Calculations on ScCu$_2$ (I4/mmm, No. 139) (orientation-averaged, single crystal, diffuse surface scattering (p = 0)) with PBEsol + a Boltzmann size-effect model (remark: not checked against measurements; its bulk resistivity comes from a calculation that missed its lab check) yield a thin-film resistivity at 295 K (5 nm thick) of 25.3 μΩ cm, a thin-film resistivity at 295 K (10 nm thick) of 18.8 μΩ cm, a thin-film resistivity at 295 K (20 nm thick) of 15.3 μΩ cm and a thin-film resistivity at 295 K (50 nm thick) of 13.2 μΩ cm. With detailed balance with unit sticking on rev-vdW-DF2, we obtain for Si$_2$H$_6$ adsorbed on the Si-terminated (10$\bar{1}$1) surface of hexagonal MoSi$_2$ (remark: this method missed its lab check on binding energies) a log10 of the desorption rate constant in s⁻¹ (200 °C) of 11.2, a log10 of the desorption rate constant in s⁻¹ (300 °C) of 11.7 and a log10 of the desorption rate constant in s⁻¹ (400 °C) of 12.1. Calculations on the surface reaction Al(CH$_3$)F$_2$_ads → Al(CH$_3$)F_ads + F_ads on single-crystal Mo(110) with harmonic transition-state theory on RPBE//rev-vdW-DF2 yield a log10 of the forward rate constant in s⁻¹ (200 °C) of 6.8, a log10 of the forward rate constant in s⁻¹ (300 °C) of 7.9, a log10 of the forward rate constant in s⁻¹ (400 °C) of 8.7, a log10 of the backward rate constant in s⁻¹ (300 °C, per site at unit coverages) of 11.8 and a log10 of the reaction probability per collision from the gas (300 °C) of -0.4. With harmonic transition-state theory on rev-vdW-DF2, we obtain for the surface reaction Al(CH$_2$CHCH$_2$)I$_2$_ads → AlI$_2$_ads + CH$_2$CHCH$_2$_ads at the Al/Co-terminated (110) surface of CoAl (remark: this method missed its lab check on barriers; only an estimate, as no saddle converged) a log10 of the reaction probability per collision from the gas (300 °C) of 0.0. With transition-state theory on ωB97M-V//r²SCAN+rVV10, we obtain for bis(cyclopentadienyl)ruthenium adsorbed on amorphous HfO$_2$ with 6.7 OH/nm² (supercell area 1.19 nm², p$_{gas}$ = 10 Pa) (remark: not checked against measurements; one patch of a glass that a learned potential made) a log10 of the equilibrium fractional coverage by the intact molecule, ignoring reactions (250 °C) of -2.1. With LAK on r²SCAN geometries, we obtain for an O atom (bonded to 1 In, 1 Ga and 1 Zn at 1.83 to 2.17 Å) (the lower in coupling of 2 such) in amorphous InGaZnO4 (defect-free, quenched sample 4) (remark: such values missed their lab check; a learned potential made the glass) a quadrupole coupling C_Q of ¹⁷O of 3.03 MHz. Calculations on the gas-phase reaction CH3NC(CH3)NCO → CH3NCCH2 + NHCO with optB88-vdW//ωB97M-V (remark: the same calculation in ωB97M-V missed its lab check on main-group barriers) yield an activation enthalpy at 298 K (one step) of 161.7 kJ/mol. With r²SCAN, we obtain for Ta (Im$\bar{3}$m, No. 229) (one-dimensional strain normal to (100), laterally clamped) (remark: past the first instability in r2SCAN) a distance between the Ta-Ta neighbours that the load stretches most (at 21% tensile strain) of 3.997 Å, a distance between the Ta-Ta neighbours that the load stretches most (at 24% tensile strain) of 4.096 Å, a distance between the Ta-Ta neighbours that the load stretches most (at 27% tensile strain) of 4.195 Å, a distance between the Ta-Ta neighbours that the load stretches most (at 30% tensile strain) of 4.294 Å, a distance between the Ta-Ta neighbours that the load stretches most (at 33% tensile strain) of 4.393 Å and a distance between the Ta-Ta neighbours that the load stretches most (at 36% tensile strain) of 4.492 Å. Calculations on a substrate-free ZrO$_2$ film with a thickness of 8 cation layers, cut parallel to the (011) plane of the polar Pca21 crystal (polar axis c, with 1 × (O added as a peroxide) on each face per 38 Å² cell, faces named by its polarization as cut) with r²SCAN+rVV10 (remark: not checked against measurements; the film left that phase as it relaxed, and what it became depends on the search) yield a mean bond length of O bound to 3 cations (at the polarization's positive face) of 2.12 Å, a mean Bader charge of O bound to 3 cations (at the polarization's positive face) of -1.30 e, a mean bond length of peroxide O bound to 2 cations (at the polarization's positive face) of 2.22 Å and a mean Bader charge of peroxide O bound to 2 cations (at the polarization's positive face) of -0.69 e. Calculations on an isolated pair of neutral Ti and Au atoms (lowest electronic state found, head-on collision, by centre-of-mass energy) with scalar-relativistic CCSD(T) (remark: not checked against measurements) yield a distance of closest approach (at 1 eV) of 1.900 Å, a distance of closest approach (at 3 eV) of 1.797 Å, a distance of closest approach (at 10 eV) of 1.597 Å, a distance of closest approach (at 30 eV) of 1.365 Å and a distance of closest approach (at 100 eV) of 1.098 Å. With DD-r²SCAN, we obtain for a vacancy of N next to a vacancy of Si in β-Si3N4 (P63/m) (on the N site with 3 Si neighbours at a mean 1.73 Å, net spin 2 μB at charge +1 and 1 μB at charge 0) (remark: such values missed their lab check) a relaxation energy (charge +1, from the geometry of charge 0) of 0.88 eV, a Huang Rhys factor (charge +1, from the geometry of charge 0) of 13, an effective phonon energy (charge +1, along the +1/0 configuration coordinate) of 58 meV, a relaxation energy (charge 0, from the geometry of charge +1) of 0.98 eV, a Huang Rhys factor (charge 0, from the geometry of charge +1) of 15 and an effective phonon energy (charge 0, along the +1/0 configuration coordinate) of 57 meV. Calculations on rutile TiO2 with 1 Al for Ti and 1 interstitial H in 8 formula units (lowest arrangement found, (001) film at 0% biaxial strain, space group P1, the ideal rutile cell's axes a ≤ b) with r²SCAN+rVV10 (remark: this method missed its lab check; r2SCAN+rVV10 missed a lab check of how strain shifts anatase's soft mode; undoped rutile TiO2 comes out much too soft) yield a soft-mode frequency along a of 128 cm-1, a soft-mode frequency along b of 102 cm-1, a soft-mode frequency along c of 109 cm-1, a soft-mode share of the ionic permittivity along a of 0.16, a soft-mode share of the ionic permittivity along b of 0.22 and a soft-mode share of the ionic permittivity along c of 0.26. With HISS, we obtain for a $\mathrm{Cr_{In}}$ center in c-In$_2$O$_3$ (6-coordinate In site, mean In–O bond length 2.19 Å, spin-only moments 1 μB (charge +2) and 2 μB (charge +1)) a mass-weighted displacement ΔQ between the charge states (+2/+1) of 3.15 amu^½ Å and a largest displacement of an atom between the charge states (+2/+1) of 0.27 Å. Calculations on a $\mathrm{Br_{O}}$ center in alpha-NbO$_2$ (I4$_1$/a, No. 88) (16f Wyckoff site, 3 Nb neighbours, mean distance 2.04 Å) with HSE06 yield a distance from the Br atom to its nearest neighbour, Nb (charge +1) of 2.48 Å, a displacement of the Br atom from the lattice site (charge +1) of 0.09 Å, a distance from the Br atom to its nearest neighbour, Nb (charge 0) of 2.48 Å and a displacement of the Br atom from the lattice site (charge 0) of 0.10 Å. With LAK, we obtain for OsO$_2$ (P4$_2$/mnm, No. 136) (relaxed using the r2SCAN functional) a mean Fermi velocity of 4.22 ×10⁵ m/s. Calculations on a $\mathrm{Be_{Ge}}$ center in diamond-cubic Ge with DD-RSH-CAM + a hydrogenic model with r²SCAN's band mass (remark: an unsure finite-size correction; spin-orbit coupling matters here, and is left out; this method missed its lab check) yield a transition level above valence band (0/-1) of 0.01 eV, a transition level below conduction band (0/-1) of 0.70 eV, a transition level above valence band (-1/-2) of 0.05 eV and a transition level below conduction band (-1/-2) of 0.67 eV. When Ge (Fd-3m) is measured, the defect level above the valence band is 0.024 eV (for Be, acceptor), the defect level above the valence band is 0.025 eV (for Be, acceptor), the defect level above the valence band is 24.5 meV, or 0.0245 eV (for Be, double acceptor, first level) and the defect level above the valence band is 0.06 eV (for Be, double acceptor, (2-/-), substitutional).